Computed values

DFT (r2SCAN) predicts that tetragonal Sc-Ti-Ga compound ScTiGa2 in P4/mmm, no. 123 has a largest spin moment within a sphere of 1.23 μB.
DFT (r2SCAN) predicts that monoclinic V-Ni-Ir compound VNi4Ir in C2/m, no. 12 has a resistivity times mean free path along worst axis of 10.9 ×10⁻¹⁶ Ω m² and a spin polarisation of current of 15 %.
hybrid DFT (HSE06) predicts that orthorhombic RbTlCu2Br4 (rubidium thallium copper bromide) in I222, no. 23 has a theoretical least direct gap of 4.01 eV, a theoretical band gap with spin-orbit coupling of 3.25 eV and a theoretical least direct gap with spin-orbit coupling of 3.25 eV.
DFT (r2SCAN) gives orthorhombic La-Ni-Sn compound La4Ni3Sn in Pmm2, no. 25 a states at the Fermi level per eV per atom of its element (La 5d) of 0.90, a states at the Fermi level per eV per atom of its element (La 4f) of 0.066, a states at the Fermi level per eV per atom of its element (Ni 3d) of 0.52, a states at the Fermi level per eV per atom of its element (Sn 5s) of 0.008 and a states at the Fermi level per eV per atom of its element (Sn 5p) of 0.20.
DFT (r2SCAN) predicts that rhombohedral Li4Tm3ScSe8 (lithium thulium scandium selenide) in R-3m, no. 166 has a nearest neighbours (Sc–Se) of 2.74 Å, a nearest neighbours (Li–Se) of 2.80 Å and a nearest neighbours (Tm–Se) of 2.80 Å.
r2SCAN+U predicts that monoclinic Mn2O3 (manganic oxide) in C2/c, no. 15 has a nearest neighbours (Mn–O) of 1.88 Å.
DFT (r2SCAN) predicts that Ti3V4Mo2 in C2/m has a log moment slope with log volume of 6.45 and a hydrostatic bulk modulus of 146 GPa.
r2SCAN+rVV10 shifted to the HSE06 gap gives orthorhombic Sr5Ga2As6 (strontium gallium arsenide) in Pbam, no. 55 a refractive index at 589 nm (along a) of 3.64, a refractive index at 589 nm (along b) of 3.56 and a refractive index at 589 nm (along c) of 4.00.
DFT (r2SCAN) predicts that triclinic LiZnBO3 in P-1, no. 2 has an electron mass (at 15° from [1−1−1]) of 0.48 m_e, an electron mass (at 29° from the normal to the bc plane) of 0.50 m_e and an electron mass (at 22° from b) of 0.54 m_e.
DFT (r2SCAN) gives hexagonal Ba-La-Cu compound Ba2LaCu6 in P6/mmm, no. 191 a permittivity at 633 nm (ε1) of -5.9 and a permittivity at 633 nm (ε2) of 11.
DFT (r2SCAN) gives tetragonal Ni4TiS4 (nickel titanium sulfide) in I-42m, no. 121 a nearest neighbours (Ni–S) of 2.17 Å and a nearest neighbours (Ti–S) of 2.29 Å.
DFT (r2SCAN) predicts that orthorhombic Ag-Zn-Al compound Ag2Zn4Al5 in Pbam, no. 55 has a volume of 16.1 Å³ per atom.